Computed values

Calculations on MgTlO6I in P312, #149 with PBEsol yield a bulk elastic modulus of 121 GPa. With r2SCAN, we obtain for vanadium replacing Mn in manganese aluminum in Pm-3m, #221 (1 of 16 replaced) a unit cell dimension a of 3.038 Å, an average distance from the impurity site to the 8 nearest atoms of 2.630 Å and a relative change in mean atomic volume of 0.666 %. Calculations on Ti4AlC3 in P63/mmc, #194 with r2SCAN+rVV10 yield a near-Fermi-level density of states (DOS, window half-width ≈ 0.4 eV) of 0.264 states/eV per atom. With LDA, we obtain for Mg replacing Zn (site 2 of 2) in willemite (zinc silicate) (1 of 12 replaced) a calculated max. energy gap near EF of 2.934 eV and a calculated energy gap between occupied and unoccupied states of 2.934 eV. Experiment gives undoped Zn2SiO4 (willemite, R-3) a band gap of 5.4 eV.